Calculated properties

Ba2SrMn2O8 (space group R-3m), +0.75% biaxial strain in the (0001) plane / PBEsol / net spin moment 0.31 μB/atom
trigonal CsNaCrCl6 (space group P312, trigonal), on the lattice of CsNaMoCl6 / HSE06 / net spin moment 0.22 μB/atom
cubic TiW3 (space group Fm-3m, cubic) / RPA@r2SCAN / enthalpy of formation -0.03 eV atom⁻¹
orthorhombic Li4CuNF2 (space group Immm, orthorhombic) / PBEsol / reciprocal of the direction-averaged inverse hole effective mass 0.945 m0
hexagonal TaRh2 (space group P63/mmc, hexagonal) / LDA (remark: doubtful: it includes the strain energy of another functional's geometry) / enthalpy of formation -0.49 eV atom⁻¹
trigonal InGa3Te3S (space group P3m1, trigonal) / SCAN+rVV10 / average volume per atom 29.5 Å3/atom
tetragonal CaTiPt2Sn (space group I-4m2, tetragonal), on the lattice of CaTiPt2Al / HISS / calculated band gap 0.00 eV
rhombohedral Y2Au3Si (space group R-3m, rhombohedral) / LDA / density of states within about 0.2 eV of the Fermi energy 0.633 states/eV per atom
tetragonal FeCoSi2 (space group P4/mmm, tetragonal) / MACE-MPA-0 (machine-learned potential) / Hill-averaged shear modulus GH 134.2 GPa / Young's modulus (Voigt–Reuss–Hill average) 354.8 GPa / second-order elastic constant C11 532.9 GPa / second-order elastic constant C12 222.3 GPa / second-order elastic constant C13 259.6 GPa / second-order elastic constant C33 447.9 GPa
Lu2Pd2PBiO2 (space group P4mm) / PBEsol / average volume per atom 17.5 Å3/atom
cubic ZrPdSn (space group F-43m, cubic), -1% biaxial strain in the (111) plane / SCAN0 / calculated Eg^dir 2.372 eV / ΔE vs. the undeformed cell 3.470 meV/atom / direction-averaged in-plane stress σip (positive for tension) -2.732 GPa
trigonal TiMoS2Te2 (space group P3m1, trigonal) / HSE06+D3(BJ) / calculated band gap 0.18 eV